Calculated properties

- Ru (elemental ruthenium) (space group P63/mmc), ordered alloy with Co substituting for 1 of 16 Ru atoms, charge-neutral Ru15Co cell with P-6m2 symmetry, under [0001] uniaxial tensile stress, remaining stresses zero: RPBE (remark: not checked against measurements; may be of another magnetic state; earlier instabilities weren't tested; the pure host has one before its peak) ideal tensile strength (first peak of the true stress) 35.3 GPa, engineering tensile strain at the peak stress 10 %, change in the ideal tensile strength from the pure host's -11.4 %
- GeTe (germanium(II) telluride) (space group R3m), polar rhombohedral structure, uniaxial tension along [2-1-13], other stresses relaxed: r2SCAN meta-GGA (remark: this method missed its lab check; the functionals may not fail in the same way) ideal tensile strength (first peak of the true stress) 1.33 GPa, ratio of the ideal strength to the Young's modulus 0.047
- TiN (titanium(III) nitride) (space group Fm-3m), ordered alloy with Ta substituting for 1 of 8 Ti atoms, neutral Ti7TaN8 cell of symmetry Fm-3m, in tension along [100], other stresses relaxed: DFT (PBEsol) (remark: not checked against measurements; earlier instabilities weren't tested; the pure host has one before its peak) ideal tensile strength (first peak of the true stress) 35.2 GPa, engineering tensile strain at the peak stress 12.5 %
- ZrB2 (zirconium boride) (space group P6/mmm), AlB2-type phase, stretched in the [2-1-10] direction under uniaxial stress conditions: r2SCAN meta-GGA (remark: this method missed its lab check; in r2SCAN an instability sets in before the peak) ideal tensile strength (first peak of the true stress) 59.7 GPa, ratio of the ideal strength to the Young's modulus 0.110
- fcc Cu Σ5(310)[001] STGB (Co on a host site at the boundary), coverage of 1 Co per 0.20 nm² of grain boundary, strained in tension perpendicular to the boundary at 0 K without Poisson contraction, 40-site bicrystal supercell with a smallest lateral dimension of 3.6 Å and boundaries separated by 12 Å: RPBE (remark: not checked against measurements; less sure, as a step didn't converge; a rearranged structure's, as it gave way in part first, so it may depend much on the loading steps; usually a few % past an instability) ideal tensile strength (the highest normal stress) 13.4 GPa
- TiO2 (titanium(IV) oxide) (space group P42/mnm), rutile-type structure, uniaxial tension along [001], other stresses relaxed: DFT (PBEsol) (remark: the same calculation in r2SCAN missed its lab check; in r2SCAN an instability sets in before the peak) ideal tensile strength (first peak of the true stress) 50.8 GPa
- RhSi (rhodium monosilicide) (space group P213), B20 structure, uniaxial tension along [110]: RPBE (remark: the same calculation in r2SCAN missed its lab check; the crystal gives way abruptly) ideal tensile strength (first peak of the true stress) 13.3 GPa
- GaSb (gallium(III) antimonide) (space group F-43m), stretched along [100] with all other stress components relaxed to a constant 2 GPa hydrostatic tension, stress and strain in excess of their hydrostatic values: r2SCAN meta-GGA (remark: not checked against measurements) ideal tensile strength (first peak of the true stress) 12.0 GPa, engineering tensile strain at the peak stress 30 %
- NbSi2 (niobium disilicide) (space group P6222), C40 phase, under uniaxial tensile stress along [2-1-10]: r2SCAN meta-GGA (remark: this method missed its lab check) ideal tensile strength (first peak of the true stress) 29.0 GPa, ratio of the ideal strength to the Young's modulus 0.084
- KTaO3 (potassium metatantalate) (space group Pm-3m), cubic perovskite structure, stretched along [111] with the remaining stresses relaxed to zero: RPBE (remark: the same calculation in r2SCAN missed its lab check; in r2SCAN an instability sets in before the peak) ideal tensile strength (first peak of the true stress) 63.8 GPa
- Ge (germanium) (space group Fd-3m), ordered alloy with S substituting for 1 of 16 Ge atoms, charge-neutral Ge15S cell with R3m symmetry, under [111] uniaxial tensile stress, remaining stresses zero: r2SCAN meta-GGA (remark: not checked against measurements; earlier instabilities weren't tested) ideal tensile strength (first peak of the true stress) 10.4 GPa, engineering tensile strain at the peak stress 17.5 %, change in the ideal tensile strength from the pure host's -28.7 %
- MgF2 (magnesium difluoride) (space group P42/mnm), rutile-type structure, uniaxial tension along [110], other stresses relaxed: RPBE (remark: the same calculation in r2SCAN missed its lab check; in r2SCAN an instability sets in before the peak) ideal tensile strength (first peak of the true stress) 9.66 GPa
- RhAl (space group Pm-3m), in tension along [110], other stresses relaxed: RPBE (remark: the same calculation in r2SCAN missed its lab check; in r2SCAN an instability sets in before the peak) ideal tensile strength (first peak of the true stress) 28.3 GPa
- GaAs (gallium monoarsenide) (space group F-43m), ordered alloy with Sn substituting for 1 of 8 Ga atoms, charge-neutral Ga7SnAs8 cell with F-43m symmetry, under [111] uniaxial tensile stress, remaining stresses zero: r2SCAN meta-GGA (remark: not checked against measurements; earlier instabilities weren't tested) ideal tensile strength (first peak of the true stress) 10.9 GPa, engineering tensile strain at the peak stress 16.4 %, change in the ideal tensile strength from the pure host's -17.0 %
- the (112)[1-10] symmetric tilt grain boundary in C11b MoSi2, pulled along its normal at 0 K with the lateral lattice held, 42-site bicrystal 4.5 Å across at its narrowest with boundaries 14 Å apart, 450 eV cutoff: DFT (PBEsol) (remark: not checked against measurements; usually a few % past an instability) ideal tensile strength (the highest normal stress) 27.0 GPa
- Si (space group Fd-3m), ordered alloy with N on 1 of 16 Si sites, neutral Si15N cell of symmetry R3m, in tension along [111], other stresses relaxed: HSE06 on r2SCAN geometries (remark: not checked against measurements; the cell distorts with no load, and only one orientation of that was followed; earlier instabilities weren't tested) ideal tensile strength (estimated at r2SCAN's peak strain) 18.5 GPa
- Σ9 (221) symmetric tilt boundary about [1-10] in fcc Ag, with Ga on an Ag site, coverage of 1 Ga per 0.51 nm² of grain boundary, strained in tension perpendicular to the boundary at 0 K without Poisson contraction, 80-site bicrystal supercell with a smallest lateral dimension of 5.8 Å and boundaries separated by 14 Å: r2SCAN meta-GGA (remark: not checked against measurements; a rearranged structure's, as it gave way in part first, so it may depend much on the loading steps; usually a few % past an instability) ideal tensile strength (the highest normal stress) 8.6 GPa
- CoAl (cobalt monoaluminide) (space group Pm-3m), stretched along [211], otherwise unconstrained: RPBE (remark: the same calculation in r2SCAN missed its lab check) ideal tensile strength (first peak of the true stress) 20.8 GPa
- TiAl (titanium monoaluminide) (space group P4/mmm), L1₀ lattice, pulled along [101], remaining stresses relaxed: DFT (PBEsol) (remark: the same calculation in r2SCAN missed its lab check) ideal tensile strength (first peak of the true stress) 13.0 GPa
- W (space group Im-3m), ordered alloy with Re on 1 of 16 W sites, neutral W15Re cell of symmetry Pm-3m, in tension along [100], other stresses relaxed: r2SCAN meta-GGA (remark: not checked against measurements; earlier instabilities weren't tested) ideal tensile strength (first peak of the true stress) 31.0 GPa, engineering tensile strain at the peak stress 13.6 %, change in the ideal tensile strength from the pure host's -4.1 %
- AlN (aluminium nitride) (space group P63mc), ordered alloy with Bi substituting for 1 of 8 N atoms, wurtzite, charge-neutral Al8N7Bi supercell, space group P3m1, uniaxial tension along [0001], other stress components relaxed: RPBE (remark: not checked against measurements; earlier instabilities weren't tested; the crystal gives way abruptly) ideal tensile strength (first peak of the true stress) 17.0 GPa, engineering tensile strain at the peak stress 8.8 %
- Ni3Al (trinickel aluminide) (space group Pm-3m), L12-ordered, fully relaxed [111] tensile test: DFT (PBEsol) (remark: this method missed its lab check; in PBEsol an instability sets in before the peak) ideal tensile strength (first peak of the true stress) 36.8 GPa, ratio of the ideal strength to the Young's modulus 0.105
- W5Si3 (space group I4/mcm), W5Si3-type structure, in tension along [100], other stresses relaxed: RPBE (remark: the same calculation in r2SCAN missed its lab check) ideal tensile strength (first peak of the true stress) 22.0 GPa